Computed values

1. amorphous SiO2 with 4.1 F per nm², etch step (*O)SiF3 + NF3(g) → *ONF2 + SiF4(g) (NF3 breaking the last Si-O back bond; once the site has reacted with 2 HF), at the Si that starts bonded to F at 1.56, F at 1.57, F at 1.57 and O at 1.60 Å, whose 1.60 Å bond breaks, 1.45 nm² cell: HSE06-D3(BJ)//r2SCAN+rVV10 (remark: one edge is a state of the slab's back; one patch of a glass that a learned potential made; one site of one small amorphous model; the surface is metastable, as it has a lower form) calculated initial thin-slab band gap including surface states 7.71 eV, pre-reaction highest occupied energy level of the slab with respect to vacuum -9.67 eV, energy of the lowest unoccupied state of the initial slab, referenced to vacuum -1.96 eV, calculated E_g (thin slab with surface states, after the step, any gaseous product desorbed) 7.52 eV, top of the slab's occupied states relative to vacuum at the end of the step, with any evolved gas removed -9.78 eV, bottom of the slab's unoccupied states relative to vacuum at the end of the step, with any evolved gas removed -2.26 eV